First-principles data

PBEsol ΔSCF on HSE06 geometries run on Si3N4 on the polar faces of GaN, N atom (bonded to 3 Ga at 1.87 to 1.88 Å; 3.6 Å from the defect's centre; 0.8 Å into the GaN from the interface at the N face (000-1) of GaN) at a Si dangling bond (backed by three N) (charge 0; spin moment 1 μB; 1.0 Å into the amorphous Si3N4 from the interface at the N face (000-1) of GaN) in a stack (remark: atoms' shifts narrowly missed their lab check; one small model of the interface) finished: ΔEB^initial(N 1s) vs. the same atom without the defect = 0.00 eV, contribution of final-state screening to the nitrogen 1s XPS shift compared with the same atom without the defect = 0.00 eV
PBEsol ΔSCF on HSE06 geometries run on pseudomorphic Al0.25Ga0.75N on GaN(0001), N atom (bonded to 4 Ga at 1.95 to 2.00 Å; 3.1 Å from the defect's centre; 6.2 Å into the GaN from the interface at the N face (000-1) of GaN) at an N vacancy (charge 0; spin moment 1 μB; 6.2 Å into the GaN from the interface at the N face (000-1) of GaN) in a stack (remark: atoms' shifts narrowly missed their lab check; one small model of the interface; the alloy is an ordered stand-in) finished: ΔEB^initial(N 1s) vs. the same atom without the defect = 0.15 eV, contribution of final-state screening to the nitrogen 1s XPS shift compared with the same atom without the defect = -0.15 eV
r2SCAN ΔSCF on r2SCAN+rVV10 geometries run on clean (100)-oriented TiN surface, N atom (in C2H6N; bonded to 2 C, and to Ti of the surface) of the adsorbed product of the step ZrCp(NMe2)3 → Zr(C5H5)(NMe2)2* + NMe2*, coverage 0.86 × 10¹⁴ cm⁻² (remark: its lab check passed, but had no case like this; the program warned about the relaxation's electronic state; the product may have lower forms) finished: ΔBE_initial(N 1s) vs. substrate peak = -0.31 eV
r2SCAN ΔSCF on r2SCAN+rVV10 geometries run on pristine molybdenum (110) substrate, N atom (bonded to 3 C and Al) of intact adsorbed AlH3(NMe3), coverage 0.89 × 10¹⁴ cm⁻² (remark: not checked against measurements; at best metastable, as a reacted form is lower) finished: initial-state part of the N 1s shift (relative to N bonded to 3 C and Al in gaseous AlH3(NMe3), after adding the adsorbate-free surface's work function) = 1.83 eV
PBEsol ΔSCF on HSE06 geometries run on SiO2/GaN(1-100) interface, N atom (bonded to 1 Si at 1.76 Å and 3 Ga at 1.92 to 2.02 Å; 2.0 Å from the defect's centre; 0.9 Å into the GaN from the interface) at a Ga dangling bond (backed by three N) (charge 0; spin moment 1 μB; 0.6 Å into the GaN from the interface) in a stack (remark: atoms' shifts narrowly missed their lab check; one small model of the interface) finished: initial-state part of ΔEB(N 1s) w.r.t. the mean EB of interior sites in GaN with the defect absent = -0.37 eV, N 1s final-state shift vs. the average peak position in the interior of the pristine GaN = 0.29 eV